Q: What does rVV10 give for 2H-tungsten ditelluride in P6$_{3}$/mmc (-1.6% axial strain in the [0001] direction)?
A: The volume is 26.3 Å³ per atom.

Task: estimate the OFR2 result for CaIr$_{2}$C$_{2}$ in Fddd.
Answer: volume 14.0 Å³ per atom

Q: What does PBEsol give for V$_{2}$CN in P$\bar{6}$m2?
A: The energy of formation is -0.81 eV per atom.

Task: estimate the PBEsol result for AlLa in Pm$\bar{3}$m.
Answer: bulk modulus 55 GPa